cubic pyrochlore Ca₂Ta₂O₇, -1.5% [111] uniaxial strain by B3LYP+SOC → calculated E_g (direct) 3.992 eV, strain energy E_s 2.612 meV/atom, uniaxial stress (+ tensile, − compressive) -4.245 GPa